formula, space group, method, result
Rb₅SrNbAs₄, "Cc, No. 9", r2SCAN+rVV10, average atomic basin volume of rubidium from Bader analysis 30.3 Å^3; average atomic basin volume of strontium from Bader analysis 22.9 Å^3; average atomic basin volume of niobium from Bader analysis 17.6 Å^3; average atomic basin volume of arsenic from Bader analysis 46.8 Å^3
La2Sc3Rh2, C2/m, r²SCAN, average atomic basin volume of lanthanum from Bader analysis 28.5 Å^3; average atomic basin volume of scandium from Bader analysis 16.4 Å^3; average atomic basin volume of rhodium from Bader analysis 32.4 Å^3
Mg2Ru2In, Cmmm, r²SCAN, average atomic basin volume of magnesium from Bader analysis 6.7 Å^3; average atomic basin volume of ruthenium from Bader analysis 26.4 Å^3; average atomic basin volume of indium from Bader analysis 25.1 Å^3
Ir₆ZnGa₅, "Cmmm, No. 65", r²SCAN, average atomic basin volume of iridium from Bader analysis 17.9 Å^3; average atomic basin volume of zinc from Bader analysis 9.5 Å^3; average atomic basin volume of gallium from Bader analysis 9.6 Å^3
Sr2ZnTiS5, Cmc21, r²SCAN, average atomic basin volume of strontium from Bader analysis 18.3 Å^3; average atomic basin volume of zinc from Bader analysis 12.8 Å^3; average atomic basin volume of titanium from Bader analysis 9.3 Å^3; average atomic basin volume of sulfur from Bader analysis 27.9 Å^3
Gd(SeO₃)Cl, "Pnma, No. 62", r²SCAN, average atomic basin volume of gadolinium from Bader analysis 14.9 Å^3; average atomic basin volume of selenium from Bader analysis 16.7 Å^3; average atomic basin volume of chlorine from Bader analysis 34.3 Å^3; average atomic basin volume of oxygen from Bader analysis 16.4 Å^3
KY2OsO6, P21/c, r²SCAN, average atomic basin volume of potassium from Bader analysis 16.5 Å^3; average atomic basin volume of yttrium from Bader analysis 13.4 Å^3; average atomic basin volume of osmium from Bader analysis 10.9 Å^3; average atomic basin volume of oxygen from Bader analysis 14.2 Å^3
KMnPO₃F₃, "P2₁/c, No. 14", r2SCAN+U, average atomic basin volume of potassium from Bader analysis 19.1 Å^3; average atomic basin volume of manganese from Bader analysis 7.8 Å^3; average atomic basin volume of phosphorus from Bader analysis 2.8 Å^3; average atomic basin volume of oxygen from Bader analysis 15.4 Å^3; average atomic basin volume of fluorine from Bader analysis 14.5 Å^3